Calculated properties

crystal, space group, case, method, result, lab value
Mo₃Si, "I4/mcm, #140", -, r²SCAN, heat of formation -0.04 eV per atom, "Mo3Si (Pm-3n): formation enthalpy -125.2 kJ/mol (single crystal, 298 K)"
NiRh2Sb3, Pnma, -, r2SCAN+rVV10, heat of formation -0.43 eV per atom, -
Ca₃S₅Zn₂, "Pnma, #62", -, r²SCAN, volume 21.8 Å3/atom, -
AlLaMn₃N₄, "P4/mmm, #123", -, r²SCAN, density ρ 6.22 g/cc; E_hull (compound itself excluded from the hull) 327 meV per atom; cohesive energy 4.75 eV per atom; density of states at the Fermi energy 0.15 per eV per atom, -
Br₄CdCuF₂₄Nb₄, "P-1, #2", -, rev-vdW-DF2, volume 17.0 Å3/atom, -
Ag₃Al₂F₁₂Fe₃O₃, "R32, #155", transition: Néel, HSE06 fit to orders, HSE06 Weiss constant from a fit to ordered spin states -1170 K, -
CoCrCuH₄Ni (0 0 1) surface, "Cm, #8", -, r²SCAN, surface energy γ 0.49 J m-2, -
AgCsI₂, "Cmc2₁, #36", -, HSE06, calculated E_gap 3.45 eV, -
Al₂Cr₂NbV, "P-3m1, #164", -, r²SCAN, heat of formation -0.16 eV per atom, -
CaNPm₂Tl (1 0 0) surface, "P4/mmm, #123", -, r2SCAN+rVV10, surface energy γ 1.19 J m-2, -
Mg₂Se₄Si, "I-4, #82", -, r2SCAN+rVV10, heat of formation -1.01 eV per atom, -
Ga₃O₆Ti, "P-1, #2", -, r2SCAN+U, largest atom-resolved magnetic moment 0.69 μ_B; spontaneous magnetization 0.00 T; energetic preference for ferromagnetism over the lowest-lying alternative ordering -4 meV per magnetic atom, -